Calculated properties

r²SCAN run on Ba3(AsO4)2 (barium arsenate) (R-3m, rhombohedral) finished: ΔHf = -2.52 eV per atom [measured: formation enthalpy = -3421.7 kJ/mol (298.15 K)]
r2SCAN+rVV10 run on VIn2AsSe6 (Pm, monoclinic) finished: ΔHf = -0.58 eV per atom
r2SCAN+U run on CoMgCuO3 (P3m1, trigonal) finished: ΔHf = -1.58 eV per atom
r2SCAN+rVV10 run on CuSn2O3 (Pm) finished: ΔHf = -1.41 eV per atom
r2SCAN+rVV10 run on WTaAuTe5 (P6_3mc, hexagonal) finished: ΔHf = -0.10 eV per atom
HSE06 run on TcLaO2N (Pna2_1, orthorhombic) finished: ΔHf = -1.98 eV per atom
r2SCAN+U run on Zr2NiO5 (P-1, triclinic) finished: ΔHf = -3.13 eV per atom
r²SCAN run on Al10FeCr (P312, trigonal) finished: ΔHf = -0.06 eV per atom
r2SCANh run on GaLiGeSiN4 (I-4, tetragonal) finished: ΔHf = -0.84 eV per atom
BEEF-vdW run on ScMo(BO3)2 (C2/c) finished: ΔHf = -2.47 eV per atom
r2SCAN+rVV10 run on Zn2OSe (P2_1, monoclinic) finished: ΔHf = -1.19 eV per atom
r²SCAN run on BaGeO6S (P-1, triclinic) finished: ΔHf = -2.18 eV per atom
r²SCAN run on Cu3BaPSe5 (P1, triclinic) finished: ΔHf = -0.64 eV per atom
r²SCAN run on Ga2Mn3Li2Te8 (P-4, tetragonal) finished: ΔHf = -0.55 eV per atom
r²SCAN run on K3Na(SeS)(CO3) (P1) finished: ΔHf = -1.55 eV per atom
r2SCANh run on Na2Cu3O4 (Pnma) finished: ΔHf = -1.05 eV per atom